DFT results

## Cd4BeS5 (space group I-4)
HSE06 results
theoretical minimum direct energy gap: 2.60 eV
theoretical band gap with SOC: 2.57 eV